[LDA] HfZrS2Se2 [Cm, #8], 2D form, 2 layers (remark: doubtful): valence band maximum below the vacuum level = 5.86 eV
[GFN1-xTB (tight binding)] In3Ga3As2P4 [Cm, #8]: cell volume per atom = 24.3 A^3/atom
[r2SCAN+SOC] HfTiNi2Sn2 [Pmn21], In substituting for Sn (next to 4 Hf, 4 Ni and 2 Ti), 1 in 8 (remark: doubtful: it includes the strain energy of another functional's geometry): ΔE_sub = 1.09 eV
[GGA-PBEsol] Ti2IrPdSi4 [Pm, #6], neutral iridium vacancy (V_Ir), 32-atom cell, from the pure elements: formation energy = 2.02 eV
[r2SCAN+rVV10] Bi3SbSeTe5 [Cm, #8], 2D form, 1 layer: ΔHf = -0.19 eV atom⁻¹
[SevenNet-0 (machine-learned potential)] NiZnInSb [P3m1, #156]: bulk modulus K = 68 GPa
[r²SCAN] In3Ga2As5 [Cm, #8], neutral interstitial lithium atom (Li_i), 30-atom cell: maximum host-atom displacement Δr_max = 0.102 Å
[GGA-PBEsol] titanium monosilicide, film with its surfaces parallel to the (010) planes, about 12 Å thick, with V for the outermost Ti: electron work function = 4.00 eV
[optB88-vdW] tantalum(IV) selenide [P6_3/mmc, #194], arsenic atom occupying a selenium lattice site (As_Se), 1 in 16: near-Fermi-level density of states (DOS, window half-width ≈ 0.4 eV) = 0.674 states/eV per atom
[r2SCAN+D3(BJ)] NbMoSe3Te [P3m1, #156], arsenic atom occupying a selenium lattice site (As_Se) (site 1 of 3), 1 in 12 (remark: doubtful: the cells may differ in a second way, such as a distortion that only some of them made, so their differences needn't come from the stated change): ΔE_sub = 1.25 eV
[optB88-vdW] TiWGe2Si2 [F222]: near-Fermi-level density of states (DOS, window half-width ≈ 0.4 eV) = 0.395 states/eV per atom
[GGA-PBE] In3AsSb2(11-20) surface [P3m1, #156], 4.5 Å film (remark: doubtful: it includes the strain energy of another functional's geometry): surface energy = 0.31 J m-2